Simulation summary

When the initial uptake of tetrakis(dimethylamido)zirconium after the inhibitor bis(dimethylamino)dimethylsilane (100 Pa; a layer with a one-molecule gap in each cell wherever it stays) on clean W(110) compared with amorphous SiO<sub>2</sub> with an OH density of 4.1 nm⁻² (partial pressure of the precursor: 10 Pa) is calculated with transition-state theory on optB88-vdW//r²SCAN+rVV10 (no better than guessing on published processes) (remark: r2SCAN+rVV10 missed its lab check on sticking probabilities; first steps on ideal surfaces, not a film's selectivity; one patch of a glass that a learned potential made; the slab has a lower form; this approach missed its lab check on selectivity; uptake on SiO2 may be too high; uptake on W(110) may be too high), the log10(R_W(110)/R_SiO<sub>2</sub>) for uptake at 150 °C is 0.0, the log10(R_W(110)/R_SiO<sub>2</sub>) for uptake at 250 °C is 0.0 and the log10(R_W(110)/R_SiO<sub>2</sub>) for uptake at 350 °C is 0.0.